Computed values

The 189Os Mössbauer spectrum of OsNF3 (space group Cmcm) was studied in r2SCAN+rVV10, where its isomer shift against a source of ¹⁸⁹Ir (Os) equals -0.84 mm/s.

monoclinic Zr4ON (space group C2/c) was studied in r²SCAN, where its shear modulus equals 48.3 GPa, its Young's modulus equals 131 GPa, its Poisson ratio equals 0.36, its density equals 6.78 g/cm³, its hydrostatic bulk modulus equals 153 GPa and its universal anisotropy index equals 3.0.

Within r²SCAN, tetragonal Ni6AlGe (space group P4/mmm) is found to have a volume of 11 Å³/atom.

Within r²SCAN, monoclinic CsYMo2O8 (space group P2/c) is found to have a distance to the next valence band of 0.00 eV.

Na2Mn(CO3)2 (space group R-3) was studied in r2SCAN+U, where its mean spins with what they induce (Mn) equals 5 μB.

Within r²SCAN, orthorhombic Pb2OSe (space group Pnma) is found to have a mean Bader charge (Pb) of 1.07 e, a mean Bader charge (O) of -1.24 e and a mean Bader charge (Se) of -0.90 e.

tetragonal Y2Rh5GaB2 (space group P4/mbm) was studied in r²SCAN, where its electrons per atom (filled shells, Ga 4p) equals 2.3, its band centre from the Fermi level (filled shells, Ga 4p) equals -3.18 eV, its electrons per atom (filled shells, B 2p) equals 2.4 and its band centre from the Fermi level (filled shells, B 2p) equals -4.15 eV.

Within r2SCAN+U, orthorhombic MgCoGeO4 (space group Imma) is found to have an energy of formation of -2.1 eV/atom.

Sm2MnTiO6 (space group P21/c) was studied in HSE (remark: 4f levels left out), where its calculated band gap equals 3.1 eV.

Within r2SCAN+U+rVV10, monoclinic RbMnFeCl5 (space group C2/c) is found to have a volume of 27 Å³/atom.

Within r²SCAN, tetragonal BaPdAuSn2 (space group P4/nmm) is found to have a mean Bader charge (Ba) of 1.32 e, a mean Bader charge (Pd) of -0.74 e, a mean Bader charge (Au) of -1.08 e and a mean Bader charge (Sn) of 0.25 e.

Within r²SCAN, monoclinic Ti2PdPtGe2 (space group Pm) is found to have an electrons per atom (filled shells, Ge 4s) of 1.5, a band centre from the valence band top (filled shells, Ge 4s) of -8.71 eV, an electrons per atom (filled shells, Ge 4p) of 3.2 and a band centre from the valence band top (filled shells, Ge 4p) of -2.86 eV.

tetragonal Sr2ScAu3Sn4 (space group P-4m2) was studied in r²SCAN, where its permittivity at 633 nm (ε1) equals -0.66 and its permittivity at 633 nm (ε2) equals 16.

Within r²SCAN, β-CuSCN (space group P6_3mc) is found to have a field gradient Vzz (N) of -3.56 ×10²¹ V/m², a field gradient's asymmetry (N) of 0.00, a quadrupole coupling size (N) of 1.76 MHz, a highest NQR line (N) of 1.32 MHz, a field gradient Vzz (S) of 21.4 ×10²¹ V/m² and a field gradient's asymmetry (S) of 0.00.

Within r²SCAN, Ca2Au4Ga3Ge (space group P-4m2) is found to have a shear modulus of 20.2 GPa, a Young's modulus of 56.0 GPa, a Poisson ratio of 0.39, a density of 9.37 g/cm³, a hydrostatic bulk modulus of 82.0 GPa and a universal anisotropy index of 0.34.

Within r2SCAN+rVV10, Mg(SH)I (space group P63mc) is found to have a quadrupole coupling size (H) of 0.147 MHz, a highest NQR line (H) of 0.110 MHz, a field gradient Vzz (S) of 14.8 ×10²¹ V/m², a field gradient's asymmetry (S) of 0.00, a quadrupole coupling size (S) of 24.9 MHz and a highest NQR line (S) of 12.4 MHz.

Within r2SCAN+U, orthorhombic Rb2CuMgF6 (space group Pmmm) is found to have a net moment of 0.0 μB/atom.

monoclinic ScInF4 (space group C2/c) was studied in r²SCAN, where its elastic constant (C11) equals 58.8 GPa, its elastic constant (C12) equals 11.2 GPa, its elastic constant (C13) equals 16.2 GPa, its elastic constant (C22) equals 43.3 GPa, its elastic constant (C23) equals 18.5 GPa and its elastic constant (C33) equals 46.9 GPa.

Within r2SCAN+U+rVV10, cubic Fr2FeCl6 (space group Fm-3m) is found to have a magnetisation of 0.17 T and a spin polarisation at Fermi level of 100 %.

hexagonal ZnTi4N2S (space group P-6m2) was studied in r²SCAN, where its field gradient Vzz (Zn) equals -9.60 ×10²¹ V/m², its field gradient's asymmetry (Zn) equals 0.00, its quadrupole coupling size (Zn) equals 28.3 MHz, its highest NQR line (Zn) equals 8.50 MHz, its field gradient Vzz (N) equals 0.10 ×10²¹ V/m² and its field gradient's asymmetry (N) equals 0.00.

trigonal VFeGaC (space group P-3m1) was studied in r²SCAN, where its plasma frequency equals 1.96 eV, its rms Fermi velocity equals 2.06 ×10⁵ m/s, its resistivity times mean free path equals 28.9 ×10⁻¹⁶ Ω m², its lowest plasma frequency equals 1.16 eV, its highest plasma frequency equals 2.26 eV and its resistivity times mean free path along best axis equals 22.1 ×10⁻¹⁶ Ω m².

Within r²SCAN, Co5IrAl6 (space group Cmmm) is found to have an energy of formation of -0.6 eV/atom.

Within r²SCAN, cubic Sc3AuN (space group Pm-3m) is found to have an electrons per atom (filled shells, Sc 3d) of 1.8, a band centre from the Fermi level (filled shells, Sc 3d) of -2.14 eV, an electrons per atom (filled shells, Au 5d) of 9.5, a band centre from the Fermi level (filled shells, Au 5d) of -4.64 eV, an electrons per atom (filled shells, N 2p) of 4.3 and a band centre from the Fermi level (filled shells, N 2p) of -4.28 eV.

tetragonal Pd2CuAu (space group P4/mmm) was studied in r²SCAN, where its interband ε2 (0.5 eV) equals 36, its interband ε2 (0.75 eV) equals 30, its interband ε2 (1 eV) equals 28, its interband ε2 (1.25 eV) equals 25, its interband ε2 (1.5 eV) equals 23 and its interband ε2 (2 eV) equals 15.